Calculated properties

formula & space group & case & theory & remark & result \\
\hline
K2IrF6 & P-3m1 & - & LAK & - & net magnetic moment 0.11 μB per atom \\
Zr4InGaC2 & R-3m, No. 166 & - & r2SCAN meta-GGA & - & volume 17.6 Å³ per atom \\
B2 MgLa & - & - & r2SCAN meta-GGA & - & elastic constant C44 37.09 GPa; Poisson's ratio (Hill average) 0.253 \\
MgAc2O4 & I4/mmm, No. 139 & - & DFT (PBEsol) & - & formation energy -3.24 eV per atom \\
InBi & P4/nmm, No. 129 & (100) in-plane biaxial strain of -3.6%, no out-of-plane cell relaxation & MS0 & doubtful & density of states within about 0.2 eV of the Fermi level 0.223 states/eV per atom; mean Fermi velocity 7.243 10⁵ m/s; energy relative to the unstrained cell 23.11 meV/atom \\
NaTlIn2Cl4 & P2/m & - & PET-OMat-S (machine-learned potential) & - & bulk modulus 20 GPa \\
FePtO3 & R-3 & - & PBEsol+DMFT & not the ground state & largest lasting moment of a d shell in the paramagnet 3.806 μB; largest instantaneous moment of a d shell 3.845 μB \\
NbSbO5 & P4/nmm, No. 129 & lattice parameters set to NbVO5 values & HSE06 hybrid DFT & - & calculated band gap 4.12 eV \\
Ba2Ag2S2Se & C2/m, No. 12 & - & MACE-MPA-0+D3(BJ) (machine-learned potential) & - & shear modulus (Hill average) 17.23 GPa; Young's modulus (Hill average) 45.05 GPa; Poisson's ratio (Hill average) 0.307; longitudinal speed of sound in a polycrystal 3.405 km/s; transverse speed of sound in a polycrystal 1.796 km/s; elastic Debye temperature 196.6 K \\
BaTiP2 & P4/nmm, No. 129 & - & HSE06 hybrid DFT & - & density of states within about 0.2 eV of the Fermi level 0.063 states/eV per atom \\
CaN6 & Fddd, No. 70 & -2.4% (100) biaxial strain & SevenNet-0 (machine-learned potential) & - & energy relative to the unstrained cell 3.253 meV/atom; mean in-plane stress, positive in tension -1.575 GPa \\
YMgAl4 & F-43m, No. 216 & - & DFT (PBEsol) & - & volume 19.3 Å³ per atom \\
C7H9N & Fdd2, No. 43 & - & HSE06+D3(BJ) & - & calculated band gap 5.27 eV \\
Sc3Ag2In & P4/mmm, No. 123 & - & PET-OMat-S (machine-learned potential) & - & formation energy -0.34 eV per atom \\
Ti2NbVO8 & P2/m & +1.5% biaxial strain in the (001) plane & r2SCAN meta-GGA & - & largest spin moment on one atom 1.734 μB; energy relative to the unstrained cell 3.081 meV/atom; mean in-plane stress, positive in tension 3.833 GPa \\
As2O5 & C2/c & - & r2SCAN meta-GGA & - & mean distance from the As site to its 6 nearest neighbours 1.947 Å \\
β-CuCNS & R3m, No. 160 & +1.6% strain applied along the [11-20] axis & M11-L & - & hole mass (harmonic mean over directions) 0.857 m_e \\
PbSi6CGe6 & R3m & - & MACE-MPA-0 (machine-learned potential) & - & volume 21.3 Å³ per atom \\
Ni6CuAgGa4 & I4/mmm, No. 139 & - & r2SCAN meta-GGA & - & formation energy -0.21 eV per atom \\
HfTa2C & Amm2, No. 38 & - & r2SCAN meta-GGA & - & volume 15.9 Å³ per atom \\
InGa4AlN6 & P3, No. 143 & - & WC & - & hole mass (harmonic mean over directions) 0.423 m_e \\
Mo5Cr & C2/m, No. 12 & - & DFT (PBEsol) & - & volume 14.7 Å³ per atom \\
HfPd2In & P4/mmm, No. 123 & - & r²SCAN+SOC & - & density of states within about 0.2 eV of the Fermi level 0.461 states/eV per atom; mean Fermi velocity 4.352 10⁵ m/s \\
Sn3GeTe4 & P2/c, No. 13 & -1.5% strain applied along the [001] axis & HSE06 hybrid DFT & - & onset of strong absorption (10 per μm) 0.888 eV; reflectance at 589 nm 73.54 %; refractive index at 589 nm 4.059; extinction coefficient at 589 nm 5.980; refractive index at 193 nm 1.361; extinction coefficient at 193 nm 1.690 \\